With rev-vdW-DF2//r2SCAN+rVV10, we obtain for tricarbonyl(trimethylenemethane)ruthenium adsorbed on a full inhibitor layer of butanethiol (bound by BuSH → C4H9S* + ½ H2; 5.9 per nm²) on clean Cu(100) surface (1.01 nm² periodic slab model) (remark: not checked against measurements) a molecular adsorption energy (negative if bound) of -0.29 eV.
With transition-state theory on HSE06-D3(BJ)//r2SCAN+rVV10, we obtain for the reaction Ru(C6H6)(chd) → Ru(C6H6)* + chd (Ru(C6H6)(chd) = (benzene)(1,3-cyclohexadiene)ruthenium) on β-Si3N4(0001) with 6.0 OH and 6.0 NH per nm² (1.50 nm² cell, gas at 10 Pa) (remark: r2SCAN+rVV10 missed its lab check on sticking probabilities; a higher saddle may lie on the way; a lower path may exist; a structure isn't fully relaxed; the saddle covers only part of the step; the saddle may be that of another motion; the slab has a lower form; with estimated vibrations) a log10 of the rate constant of the reaction from the adsorbed state in s⁻¹ (250 °C) of -22.4.
With transition-state theory on rev-vdW-DF2//r2SCAN+rVV10, we obtain for the reaction Mo(NtBu)2(NMe2)2 → Mo(NtBu)(NMe2)2* + NtBu* (Mo(NtBu)2(NMe2)2 = bis(tert-butylimido)bis(dimethylamido)molybdenum) at a full inhibitor layer of aniline (bound by aniline → C6H6N* + ½ H2; 2.7 per nm²) on bare W(110) (1.48 nm² cell, gas at 10 Pa) (remark: not checked against measurements; from a constrained structure, not a true saddle; the final products' energy is unknown; with estimated vibrations) a log10 of the net rate per site in s⁻¹, ignoring competing reactions (150 °C) of -56.6, a log10 of the net rate per site in s⁻¹, ignoring competing reactions (250 °C) of -47.1 and a log10 of the net rate per site in s⁻¹, ignoring competing reactions (350 °C) of -40.6.
Calculations on the reaction [C2H3O2]* + Ru(acac)3 → acac* + [C2H3O2]Ru(acac)2* (Ru(acac)3 = tris(acetylacetonato)ruthenium) at a full inhibitor layer of acetic acid (bound by AcOH → C2H3O2* + ½ H2; 7.6 per nm²) on clean Ru(0001) surface (at a gas pressure of 10 Pa, in a 1.57 nm² simulation cell) with transition-state theory on rev-vdW-DF2//r2SCAN+rVV10 (remark: not checked against measurements; a structure isn't fully relaxed; a surface atom is drawn up, over an unknown barrier; from a constrained structure, not a true saddle; its electronic state is in doubt; with estimated vibrations) yield a log10 of the rate constant of the reaction from the adsorbed state in s⁻¹ (250 °C) of -52.2.
With transition-state theory on rev-vdW-DF2//r2SCAN+rVV10, we obtain for the reaction [C7H5O2]* + MoCl5 → Cl* + [C7H5O2]MoCl4 at a full inhibitor layer of benzoic acid (bound by PhCOOH + OH* → C7H5O2* + H2O; 3.4 per nm²), less one molecule per cell, on OH-terminated amorphous SiO2 (4.1 OH nm⁻²) (at a gas pressure of 10 Pa, in a 1.45 nm² simulation cell) (remark: not checked against measurements; one patch of a glass that a learned potential made; the slab has a lower form; with estimated vibrations) a log10 of the rate constant of the reaction from the adsorbed state in s⁻¹ (400 °C) of -3.0.
With optB88-vdW//r2SCAN+rVV10, we obtain for the reaction O-H* + Mo(C6H6)2 → O-Mo(C6H6)(C6H6·H)* on TiN(111) covered by a complete O layer continuing the N sublattice, with H on one third of the O atoms (0.93 nm² periodic slab model) (remark: r2SCAN+rVV10 missed its lab check on barriers; a lower path may exist; the path was followed in a higher electronic state) an activation barrier (from the adsorbed state) of 1.82 eV.
Calculations on the reaction MoH(C5H5)2* + H2 → MoH2(C5H5)* + CpH on amorphous HfO2 surface with an OH density of 6.7 nm⁻² and chemisorbed O-MoH(C5H5)2* formed when MoCp2H2 reacts at O-H* and releases H2 (1.19 nm² periodic slab model) with rev-vdW-DF2//r2SCAN+rVV10 (remark: not checked against measurements; a lower path may exist; one patch of a glass that a learned potential made; the reference surface relaxed to a lower form) yield an activation barrier (from the adsorbed state) of 1.80 eV and a transition-state energy (relative to the separated reactants) of 1.69 eV.
With transition-state theory on HSE06-D3(BJ)//r2SCAN+rVV10, we obtain for the reaction MoOF3* + H2 → MoHOF2* + HF on O-MoOF3*-bearing amorphous Al2O3 surface with 7.2 OH per nm², made by O-H* + MoOF4 → O-MoOF3* + HF (at a gas pressure of 10 Pa, in a 1.11 nm² simulation cell) (remark: not checked against measurements; a lower path may exist; one patch of a glass that a learned potential made; the slab has a lower form) a log10 of the net rate per site in s⁻¹, ignoring competing reactions (150 °C) of -12.5, a log10 of the net rate per site in s⁻¹, ignoring competing reactions (250 °C) of -9.7, a log10 of the net rate per site in s⁻¹, ignoring competing reactions (350 °C) of -7.7 and a log10 of the net rate per site in s⁻¹, ignoring competing reactions (450 °C) of -6.3.
With transition-state theory on ωB97M-V//r2SCAN+rVV10, we obtain for the reaction O-H* + HfCl4 → O-HfCl3* + HCl at a full inhibitor layer of (dimethylamino)trimethylsilane (bound by SiMe3(NMe2) + H* → SiC3H9* + C2H7N; 3.0 per nm²) on hydroxylated m-ZrO2(-111) with 4.5 × 10¹⁴ bridging OH/cm² (at a gas pressure of 10 Pa, in a 1.33 nm² simulation cell) (remark: not checked against measurements; from a constrained structure, not a true saddle; the top may be a constrained point on the way into the layer; with estimated vibrations) a log10 of the rate constant of the reaction from the adsorbed state in s⁻¹ (250 °C) of -2.8.
Calculations on the reaction C2H3O2* → C2H3O* + O* at a full inhibitor layer of acetic acid (bound by AcOH + OH* → C2H3O2* + H2O; 3.8 per nm²) on model ruthenium native oxide, disordered RuO2 on Ru(0001), OH density 3.8 per nm² (1.57 nm² periodic slab model) with r2SCAN+rVV10 (remark: one patch of a glass that a learned potential made) yield a C-O distance at the transition state (a bond that the reaction breaks) of 1.92 Å and a lower bound on the transition state's imaginary frequency of 276 cm-1.
Calculations on the reaction Si-H* + HfCp(NMe2)3 → Si-Hf(C5H5)(NMe2)2* + HNMe2 (HfCp(NMe2)3 = (cyclopentadienyl)tris(dimethylamido)hafnium) on Si(100)-(2×1), with one NH2 and one H on each dimer, and every NH2 on the same side of the row (1.18 nm² cell, gas at 10 Pa) with transition-state theory on ωB97M-V//r2SCAN+rVV10 (remark: r2SCAN+rVV10 missed its lab check on sticking probabilities; a lower path may exist; with estimated vibrations) yield a log10 of the rate constant of the reaction from the adsorbed state in s⁻¹ (250 °C) of 1.0.
Calculations on the reaction Ru(EtCp)2 → Ru(EtCp)* + EtCp* (Ru(EtCp)2 = bis(ethylcyclopentadienyl)ruthenium) on Co(0001) with 1 ML of H in fcc hollow sites (0.84 nm² periodic slab model) with RPBE//r2SCAN+rVV10 (remark: not checked against measurements) yield a reaction energy (from the separated reactants to the adsorbed products) of 2.18 eV.